{"compound": "the aqueous conversion of [Sc(C6H4O2)(H2O)4]⁺ (octahedral, singlet, ligand bound by 2 phenolic O) to [Sc(C6H4O2)(H2O)5]⁺ (pentagonal bipyramidal, singlet, ligand bound by 2 phenolic O)", "system": "balanced by liquid water; ligand, in any protonation state: catecholate", "method": "ωB97M-V/SMD//B3LYP-D4 with no outer waters", "remark": "not checked against measurements", "standard Gibbs energy change at 25 °C [kJ/mol]": 5.1}
{"compound": "AlH(CH3) adsorbed on Al-terminated RuAl(100) precovered with 3.1 (Cp) per nm²", "system": "1.61 nm² cell", "method": "optB88-vdW//rev-vdW-DF2", "remark": "the same calculation in rev-vdW-DF2 missed its lab check on clean surfaces; the clean surface's cell may differ in width", "change in adsorption energy from the clean surface (positive if weaker) [eV]": 0.04}
{"compound": "hydrogen-passivated Si(100)-2×1 surface with a single H on every dimer atom", "system": "Mn atom (in C7H9Mn; bonded to 5 C, and to Si of the surface) of the adsorbed product of the step Si-H* + Mn(EtCp)2 → Si-Mn(EtCp)* + EtCpH, surface concentration Γ = 0.85 nm⁻²", "method": "HSE06 ΔSCF on r²SCAN+rVV10 geometries", "remark": "not checked against measurements; the free molecule's spin state is unsure; the product may have lower forms; less sure, as electrons probably drifted into a level that the hole pulls down; about the mean of a spin-split line; less sure for a transition metal in a compound", "core-level Mn 2p3/2 binding-energy shift (relative to Mn bonded to 8 C in gaseous Mn(MeCp)(CO)3) [eV]": -0.42}
{"compound": "4H-SiC", "space_group": "P63mc, No. 186", "system": "sulfur-on-carbon substitution neighboring a silicon vacancy, 4H polytype, charge +1, spin 3/2, on the hexagonal site of Si and the quasi-cubic site of C, about Cs symmetry, nucleus: S with 3 Si at 2.19 to 2.20 Å, part of the defect, 3.01 Å from the atom with the most spin", "method": "DFT-HSE06", "remark": "a state with opposed spins is lower; the ground state is unsure; the isotropic part lacks core polarization", "isotropic ³³S hyperfine coupling a [MHz]": 27.8, "axial ³³S hyperfine coupling b (A∥ = a + 2b) [MHz]": 2.42}
{"compound": "Si vacancy holding 4 added H near the interface of SiO2 on Si0.75Ge0.25(001) with the in-plane lattice of Si", "system": "in the Si0.75Ge0.25, 3.5 Å away from interface 1", "method": "DFT-r2SCAN", "remark": "one site in one model; shallow levels aren't counted", "stable charge across the gap of Si0.75Ge0.25 [e]": 0.00}
{"compound": "amorphous In-Zn oxide (In:Zn = 1:2)", "system": "O atom (neighbours Zn at 1.99 Å (which has 4 O), Zn at 2.01 Å (4 O), Zn at 2.05 Å (4 O), In at 2.17 Å (5 O); 2.59 Å from the defect) at an O vacancy (charge +2; the missing O was bonded to 1 In and 3 Zn; nearest metals Zn at 1.9 Å, Zn at 2.3 Å, In at 2.3 Å, Zn at 2.6 Å and Zn at 2.9 Å), 1 eV broadening, energy scale calibrated to ZnO's measured peak", "method": "LAK with a full core hole on r²SCAN geometries", "remark": "not checked against measurements; a learned potential made the glass", "peak cross-section of the O K-edge absorption (1st of 2 peaks) [Mb]": 1.15, "peak cross-section of the O K-edge absorption (2nd of 2 peaks) [Mb]": 0.41}
{"compound": "the gas-phase protolysis Ni(CH2CHCH2)Cp + PH3 → Ni(PH2)Cp + CH3CHCH2", "method": "ωB97M-V//ωB97X-D3(BJ)", "remark": "this method missed its lab check on transition metals' reaction enthalpies", "reaction enthalpy at 298 K [kJ/mol]": 35.8, "Gibbs energy of reaction at 100 °C and 1 bar [kJ/mol]": 11.1, "Gibbs energy of reaction at 200 °C and 1 bar [kJ/mol]": 4.7, "Gibbs energy of reaction at 300 °C and 1 bar [kJ/mol]": -1.6, "Gibbs energy of reaction at 400 °C and 1 bar [kJ/mol]": -7.9}
{"compound": "clean (0001) surface of the β polymorph of Si3N4", "system": "band of the rock of CH3 bonded to N (mixed with the antisymmetric deformation of CH3 bonded to N; the highest in wavenumber of 3 such; one mode per cell) at the reacting site after the step SiMe3(NMe2) → SiMe3* + NMe2*, simulation cell of 1.5 nm²", "method": "DFT-PBEsol", "remark": "not checked against measurements; the product may have lower forms; rough, from few k-points", "infrared intensity (per cell, summed over both in-plane directions) [km/mol]": 26}